Task: estimate the rev-vdW-DF2//r2SCAN+rVV10 result for Si(nPr)Cl3 adsorbed on amorphous SiO2 with 4.1 Si-CH3 per nm² (coverage 0.69 per nm², intact) (remark: not checked against measurements; one small patch, and a learned potential made the glass).
Answer: binding energy to the surface (negative if bound) -0.52 eV

Task: estimate the r2SCAN+rVV10//rev-vdW-DF2 result for adsorbed CH<sub>3</sub>F on Ru(0001) (remark: the same calculation in rev-vdW-DF2 missed its lab check).
Answer: ΔE<sub>ads</sub> (negative for stable adsorption) -0.42 eV and formation energy referenced to gas-phase CH<sub>4</sub>, HF and H<sub>2</sub> 0.78 eV

Task: estimate the r2SCAN+rVV10 result for MeOH adsorbed on bare monoclinic HfO2(001) (coverage 0.95 per nm², intact) (remark: the surface is metastable, as it has a lower form; at best metastable, as a reacted form is lower in r2SCAN+rVV10).
Answer: binding energy to the surface (negative if bound) -1.81 eV

Q: What does RPBE//rev-vdW-DF2 give for SiBr<sub>3</sub>I adsorbed on the Si-terminated (112) surface of tetragonal MoSi<sub>2</sub> (remark: the same calculation in rev-vdW-DF2 missed its lab check; an adsorbate has partly split)?
A: The ΔE<sub>ads</sub> (negative for stable adsorption) is 0.19 eV and the formation energy with HBr(g), SiH<sub>4</sub>(g), HI(g) and H<sub>2</sub>(g) as reference species is -2.36 eV.

Q: What does RPBE//rev-vdW-DF2 give for SiCl<sub>3</sub>I on the Si-terminated (111) surface of C54-phase TiSi<sub>2</sub> (remark: the same calculation in rev-vdW-DF2 missed its lab check)?
A: The ΔE<sub>ads</sub> (negative for stable adsorption) is 0.25 eV and the formation energy with HCl(g), SiH<sub>4</sub>(g), HI(g) and H<sub>2</sub>(g) as reference species is -2.36 eV.

Task: estimate the ωB97M-V//r2SCAN+rVV10 result for InCl3 adsorbed on hydroxylated anatase TiO2(001), with 4.7 terminal OH per nm² (coverage 0.78 per nm², intact) (remark: not checked against measurements; the real surface's reconstruction is left out; counts from the monomer, though the vapour can be largely dimers).
Answer: binding energy to the surface (negative if bound) -1.72 eV

Task: estimate the r2SCAN+rVV10 result for acetylacetone (enol) adsorbed on hydroxylated wurtzite ZnO(0001), with 5.6 bridging OH per nm² (molecular adsorption, coverage 0.92 nm⁻²) (remark: not checked against measurements; the slab has an unscreened polarization field; at best metastable, as a reacted form is lower in r2SCAN+rVV10; a bond of the surface opens).
Answer: binding energy to the surface (negative if bound) -1.47 eV

Task: estimate the RPBE-D3//r2SCAN+rVV10 result for SiH2(NMe2)2 adsorbed on Si(100)-(2×1), with one H on each dimer atom (molecular adsorption, coverage 0.85 nm⁻²) (remark: not checked against measurements).
Answer: binding energy to the surface (negative if bound) -0.45 eV